First-principles data

Q: What does r2SCAN meta-GGA give for MgIn10Se8S8 [R-3m]?
A: The ΔEf is -0.77 eV per atom.

Task: estimate the r2SCAN, for its lowest face result for tetragonal Y3Pt5Se [I4/mmm, No. 139].
Answer: surface energy γ 0.35 J m-2 and workfunction ϕ 3.40 eV

Q: What does a learned potential, on slabs that it relaxed and DFT didn't give for orthorhombic CsHf12Sb4Te4 [Cmmm, No. 65]?
A: The area-weighted surface energy of the Wulff shape (MLIP-relaxed slabs, no DFT relaxation) is 0.56 J m-2, the fractional contribution of the dominant facet family to the Wulff surface area, using MLFF-relaxed rather than DFT-relaxed slabs is 65 %, the equilibrium morphology flatness from MLFF-optimised slabs without DFT re-optimisation is 3.74, the equilibrium morphology elongation (slabs optimised with an ML potential, not with DFT) is 1.03 and the Wulff shape sphericity (MLIP-relaxed slabs, no DFT relaxation) is 0.68.

Q: What does r2SCAN meta-GGA give for monoclinic Ta2O5(1 1 0) surface [C2/m, No. 12] (remark: perhaps lowered by a distortion)?
A: The surface energy is 0.70 J m-2.

Task: estimate the r2SCAN+D4 result for monoclinic AsPSe3 [P2_1/c, No. 14].
Answer: ΔEf -0.11 eV per atom

Task: estimate the r2SCAN meta-GGA result for rhombohedral Ni3Ga3Al [R3m, No. 160].
Answer: volumetric mass density 7.51 g/cc, decomposition energy ΔEd (compound minus competing phases) 50 meV atom⁻¹, cohesive energy 4.17 eV per atom and DOS at EF 0.44 per eV per atom

Q: What does r2SCAN meta-GGA give for MnGe2O6 [Pbcn]?
A: The bulk modulus B0 is 255 GPa.

Task: estimate the the study of doping limits (r2SCAN, against HSE06's band edges) result for CsTaN2 [I-42d].
Answer: n-type doping limit (E_CBM − EF) 0.15 eV

Q: What does r2SCAN+rVV10 give for orthorhombic Mg2TlSn2As5 [C222, No. 21]?
A: The V/N is 27.8 Å³/atom.

Task: estimate the r2SCAN meta-GGA result for orthorhombic Cr2Mn2SiB4 [Immm, No. 71].
Answer: ΔEf -0.39 eV per atom

Task: estimate the r2SCAN meta-GGA result for MgTi3N4 [Cmmm].
Answer: bulk modulus B0 261 GPa

Task: estimate the r2SCAN meta-GGA result for tetragonal YTc4Ge2 [P4_2/mnm, No. 136].
Answer: V/N 16.3 Å³/atom